[DFT-r2SCAN] orthorhombic Li1 Nb4 O6 (space group No. 47): CIE L* = 70, CIELAB a* (+ red, − green) = 1, b* = 4, CIELAB chroma C* = 4
[DFT-r2SCAN] orthorhombic Ge1 Mo1 Pt2 Si2 (space group No. 26): CIE L* = 74, CIELAB a* (+ red, − green) = 0.00, b* = 0.00, CIELAB chroma C* = 0.00
[DFT-r2SCAN] orthorhombic Mg5 Ti1 Zn6 (space group No. 65): CIE L* = 85, CIELAB a* (+ red, − green) = 1, b* = -1, CIELAB chroma C* = 1
[r2SCAN+rVV10] La4TeS3 (space group P63/mmc): CIE L* = 54, CIELAB a* (+ red, − green) = 35, b* = 5, CIELAB chroma C* = 36
[DFT-r2SCAN] orthorhombic Ca1 Pt10 Y1 (space group No. 47): CIE L* = 84, CIELAB a* (+ red, − green) = 1, b* = 4, CIELAB chroma C* = 4
[DFT-r2SCAN] orthorhombic Ag1 Ba1 In4 (space group No. 63): CIE L* = 87, CIELAB a* (+ red, − green) = 1, b* = 3, CIELAB chroma C* = 3
[DFT-r2SCAN] orthorhombic Au1 Ba1 Ga2 Si1 (space group No. 44): CIE L* = 79, CIELAB a* (+ red, − green) = 0.00, b* = 0.00, CIELAB chroma C* = 0.00
[DFT-r2SCAN] tetragonal Au1 Ni1 Zn1 (space group No. 107): CIE L* = 79, CIELAB a* (+ red, − green) = 3, b* = 5, CIELAB chroma C* = 6
[r2SCAN+rVV10] SnAs2 (space group Pa-3): CIE L* = 77, CIELAB a* (+ red, − green) = 2, b* = 0.00, CIELAB chroma C* = 3
[DFT-r2SCAN] hexagonal Bi2 Nb1 Zr6 (space group No. 189): CIE L* = 78, CIELAB a* (+ red, − green) = 1, b* = 5, CIELAB chroma C* = 5
[DFT-r2SCAN] WMnFe4 (space group F-43m): CIE L* = 82, CIELAB a* (+ red, − green) = -1, b* = 5, CIELAB chroma C* = 5
[DFT-r2SCAN] Fe2IrGa (space group P4/mmm): CIE L* = 83, CIELAB a* (+ red, − green) = -4, b* = 10, CIELAB chroma C* = 10
[DFT-r2SCAN] tetragonal Au4 Ga8 Si1 Sr1 (space group No. 99): CIE L* = 82, CIELAB a* (+ red, − green) = 0.00, b* = -4, CIELAB chroma C* = 4
[DFT-r2SCAN] beta-PbO2 (space group P42/mnm): CIE L* = 51, CIELAB a* (+ red, − green) = 1, b* = 1, CIELAB chroma C* = 1
[DFT-r2SCAN] tetragonal Ag2 Ga1 La1 Sn1 (space group No. 129): CIE L* = 77, CIELAB a* (+ red, − green) = 0.00, b* = 5, CIELAB chroma C* = 5
[DFT-r2SCAN] hexagonal Hf3 Mg2 Pt3 (space group No. 193): CIE L* = 81, CIELAB a* (+ red, − green) = -2, b* = 8, CIELAB chroma C* = 8